Simulation summary

| crystal | space group | method | result |
|---|---|---|---|
| MnCr2Se2S2 | #216 | r²SCAN | shortest Cr–S bond length 2.43 Å; shortest Mn–Se bond length 2.44 Å; shortest Mn–S bond length 2.45 Å |
| MnZrSe3 | #12 | r²SCAN | shortest Mn–Se bond length 2.65 Å; shortest Zr–Se bond length 2.68 Å |
| CsBC2F8 | #11 | r²SCAN | shortest C–F bond length 1.36 Å; shortest B–F bond length 1.41 Å; shortest Cs–F bond length 3.03 Å |
| ScAg4Zn5 | #123 | r²SCAN | shortest Ag–Zn bond length 2.71 Å; shortest Sc–Zn bond length 2.90 Å |